When [PO(OH)₃]⁰(aq) (tetrahedral, singlet) is calculated with B3LYP-D4/C-PCM with no outer waters, the O-H bond length of the most positive H is 0.974 Å, the zero-point energy is 125.6 kJ/mol and the coordination number of P is 4.
When an H atom (neighbours Zn at 1.67 Å (which has 3 O), In at 1.84 Å (5 O); nearest O at 2.54 and 2.57 Å) at interstitial H (charge -1; as H on metal; nearest metals Zn at 1.7 Å, In at 1.8 Å, Ga at 3.0 Å, Zn at 3.0 Å and Ga at 3.5 Å) in amorphous InGaZnO4 (cooled at 270 K/ps) is calculated with DFT (r2SCAN) (remark: such values missed their lab check, which had only other elements; a learned potential made the glass; usually not the lowest form at this charge), the quadrupole coupling C_Q of ²H is 0.075 MHz and the field-gradient asymmetry η is 0.15.